Calculated properties

1. Ag3BiSe4 in C2/m: HSEsol calculated Eg 0.00 eV
2. In2GaAlP4 in Cm, #8, -2.4% biaxial strain in the (100) plane: DFT (LDA) calculated Eg 0.99 eV; vs experiment: unstrained Al0.25Ga0.25In0.5P (alloy, F-43m): band gap 2.25 eV (disordered alloy, at direct-indirect crossover composition)
3. SrGa2O4 in P21/m, #11, on the lattice of SrIn2O4: r2SCAN0 calculated Eg 4.73 eV; vs experiment: unstrained SrGa2O4 (phase not stated): optical gap 4.7 eV (optical absorption)
4. Sr3PdAl3Ge2 in P-62m, #189: DFT-PBEsol calculated Eg 0.00 eV